Simulation summary

Q: What does PBEsol give for monoclinic ordered NaGa0.5Al0.5O2 (Pc)?
A: The m_e* is 0.39 m₀.

Task: estimate the GFN1-xTB (tight binding) result for tetragonal ZrSi4GeN8 (I-4) ((001) biaxial strain, ε = +0.8%).
Answer: m_e* 5.19 m₀

Task: estimate the PBE result for rhombohedral SnZrPb2O6 (R3m).
Answer: m_e* 0.36 m₀

Task: estimate the optB88-vdW result for PbHfO2S (P4/mmm).
Answer: m_e* 0.19 m₀

Q: What does LDA give for Li5PS4Cl2 (Amm2) (-1.5% uniaxial strain along [010])?
A: The m_e* is 1.18 m₀.

Q: What does PBE give for rhombohedral Ga3Al4As7 (R3m) (strained +0.75% in shear between [1-100] and [0001])?
A: The m_e* is 0.06 m₀.

Task: estimate the PBEsol result for cubic perovskite CdCsF3 (+2% (001) biaxial strain, out-of-plane dimension fixed).
Answer: m_e* 0.40 m₀

Task: estimate the rev-vdW-DF2 result for calomel (HgCl) ((100) biaxial strain, ε = -1%).
Answer: m_e* 0.51 m₀

Task: estimate the rev-vdW-DF2 result for orthorhombic ordered W0.25Mo0.75Te2 (Pmm2) ((010) biaxial strain, ε = +1.6%) (remark: doubtful).
Answer: m_e* 0.55 m₀

Q: What does PBEsol give for trigonal Ti2ZrSr3O9 (P-3m1) (strained +1.5% in shear between [11-20] and [0001])?
A: The m_e* is 0.58 m₀.

Q: What does PBEsol give for tetragonal Sn2LaKO6 (P4/mmm) (uniaxial [001] strain of -1%)?
A: The m_e* is 0.21 m₀.

Q: What does r2SCAN+rVV10 give for rhombohedral ordered InGa0.5Al0.5O3 (R3)?
A: The m_e* is 0.26 m₀.

Task: estimate the PBE result for monoclinic ordered Al0.5Ga0.5P0.75As0.25 (Pm) (uniaxial [100] strain of +1.6%, laterally clamped).
Answer: m_e* 0.26 m₀

Q: What does r2SCAN give for alpha-V2O5 (Pmmn) (-2.4% biaxial strain in the (001) plane)?
A: The m_e* is 3.32 m₀.

Task: estimate the PBE result for triclinic InYGeSiO7 (P1) ((001) biaxial strain, ε = -1%).
Answer: m_e* 0.40 m₀

Q: What does r2SCAN give for tetragonal Sn2SbTaO6 (I4/m)?
A: The m_e* is 0.39 m₀.